Computed values

Within r2SCAN+U shifted to the HSE06 gap, Ca6MoO8 (space group I4/mmm) is found to have a refractive index at 589 nm (across c) of 1.99 and a refractive index at 589 nm (along c) of 1.94.

Ga4Au3IrCa2 (space group #115) was studied in DFT-r2SCAN, where its volume equals 19.3 Å³/atom.

Within DFT-r2SCAN, Ga11Cs8Cl (space group #167) is found to have a gap slope with pressure of -33.1 meV/GPa, a calculated gap slope with log volume of 0.45 eV, a calculated least direct gap slope with log volume of 0.02 eV and a hydrostatic bulk modulus of 13.7 GPa.

TiK2OSe2 (space group #12) was studied in r2SCAN+rVV10 (remark: elastically unstable), where its elastic constant (C44) equals -2.4 GPa, its elastic constant (C55) equals 14.6 GPa, its elastic constant (C66) equals 4.9 GPa, its elastic constant (C15) equals 3.5 GPa, its elastic constant (C25) equals 0.1 GPa and its elastic constant (C35) equals -4.6 GPa.

Within r2SCAN+U, CsNaWF6 (space group P-31c) is found to have a calculated least direct gap of 2.31 eV and a calculated band gap with spin-orbit coupling of 2.24 eV.

Within DFT-r2SCAN, Mg6PtAg (space group R-3m) is found to have a shear modulus of 28.2 GPa, a Young's modulus of 74.1 GPa, a Poisson ratio of 0.31, a density of 5.07 g/cm³, a hydrostatic bulk modulus of 66.2 GPa and a universal anisotropy index of 6.6.

Within DFT-r2SCAN, Y4Pd3Sn (space group Pmm2) is found to have a mean Bader basin volume (Y) of 16.8 Å³, a mean Bader basin volume (Pd) of 29.7 Å³ and a mean Bader basin volume (Sn) of 33.6 Å³.

Sn2Ga3RhSc3 (space group #189) was studied in DFT-r2SCAN, where its mean Bader basin volume (Sc) equals 12.3 Å³, its mean Bader basin volume (Rh) equals 22.0 Å³, its mean Bader basin volume (Ga) equals 18.0 Å³ and its mean Bader basin volume (Sn) equals 30.9 Å³.

La2HAsO (space group #119) was studied in DFT-HSE06, where its calculated least direct gap equals 0.47 eV, its calculated band gap with spin-orbit coupling equals 0.35 eV and its calculated least direct gap with spin-orbit coupling equals 0.35 eV.

GaIrTaLi (space group #216) was studied in DFT-r2SCAN, where its bulk modulus equals 193 GPa.

USc3Li3Se8 (space group #166) was studied in DFT-r2SCAN, where its distance to the next valence band of its spin equals 0.50 eV.

SnIrRuMn (space group #216) was studied in DFT-r2SCAN, where its colour CIELAB (L*) equals 73, its colour CIELAB (a*) equals 0.00, its colour CIELAB (b*) equals -2 and its colour CIELAB (C*) equals 2.

IrZn2Br8 (space group #12) was studied in r2SCAN+rVV10, where its energy above hull equals 30 meV/atom, its cohesive energy equals 2.74 eV/atom, its density equals 5.50 g/cm³ and its formation energy with spin-orbit coupling equals -0.665 eV/atom.

RhAg3F8 (space group #21) was studied in DFT-HSE06, where its sizes of the largest moments within atomic spheres (Ag) equals 0.55 μB and its sizes of the largest moments within atomic spheres (F) equals 0.17 μB.

Within DFT-r2SCAN, CoMg2NaH8 (space group #164) is found to have a formation energy of -0.26 eV/atom.

Within DFT-r2SCAN, Pd2Pt9Sb (space group P4/mmm) is found to have a reflectance (450 nm) of 63 %, a reflectance (550 nm) of 67 %, a reflectance (633 nm) of 70 % and a reflectance (650 nm) of 71 %.